formula  space group  method  result
Mo₂Al₂O₇  P-1, No. 2  r2SCAN meta-GGA  cell volume per atom 10.0 Å³ per atom
SnCdGeSb₂  Imma, No. 74  r²SCAN+rVV10  ρ 5.67 g/cm³; decomposition energy (negative if stable) 78 meV atom⁻¹; cohesive energy (E_coh) 2.85 eV per atom; D(EF) 0.15 per eV per atom